{"compound": "melt-quenched amorphous hafnium zirconium aluminum oxide (Zr/(Hf+Zr+Al) = 0.4, Al/(Hf+Zr+Al) = 0.06)", "method": "r2SCAN with HSE06's shift", "remark": "a learned potential made the glass", "computed band gap energy by the Tauc method [eV]": 5.24, "n (λ = 633 nm)": 2.118}
{"compound": "melt-quenched amorphous silicon aluminum lanthanum titanium oxide (Al/(Si+Al+La+Ti) = 0.3, La/(Si+Al+La+Ti) = 0.12, Ti/(Si+Al+La+Ti) = 0.05)", "method": "r2SCAN with HSE06's shift", "remark": "a learned potential made the glass", "computed band gap energy by the Tauc method [eV]": 5.06, "n (λ = 633 nm)": 1.620}
{"compound": "amorphous Sn71Ge29 oxide", "method": "r2SCAN with HSE06's shift", "remark": "a learned potential made the glass", "computed band gap energy by the Tauc method [eV]": 2.48, "n (λ = 633 nm)": 1.989}
{"compound": "amorphous Si66P28Al6 oxide", "method": "r2SCAN with HSE06's shift", "remark": "a learned potential made the glass", "computed band gap energy by the Tauc method [eV]": 7.67, "n (λ = 633 nm)": 1.472}
{"compound": "amorphous Si66Sr24B10 oxide", "method": "r2SCAN with HSE06's shift", "remark": "a learned potential made the glass", "computed band gap energy by the Tauc method [eV]": 6.59, "n (λ = 633 nm)": 1.558}
{"compound": "melt-quenched amorphous Ge–Te–Se (35 at.% Ge, 20 at.% Te and 45 at.% Se)", "method": "r2SCAN with HSE06's shift", "remark": "a learned potential made the glass; this method failed a lab check: Tauc gap, between like materials", "computed band gap energy by the Tauc method [eV]": 0.947}
{"compound": "melt-quenched amorphous titanium tellurium oxide (Ti0.39Te0.61O2)", "method": "r2SCAN with HSE06's shift", "remark": "a learned potential made the glass", "computed band gap energy by the Tauc method [eV]": 3.51, "n (λ = 633 nm)": 2.257}
{"compound": "melt-quenched amorphous tantalum niobium titanium oxide (Nb/(Ta+Nb+Ti) = 0.13, Ti/(Ta+Nb+Ti) = 0.07)", "method": "r2SCAN with HSE06's shift", "remark": "a learned potential made the glass", "computed band gap energy by the Tauc method [eV]": 4.45, "n (λ = 633 nm)": 2.130}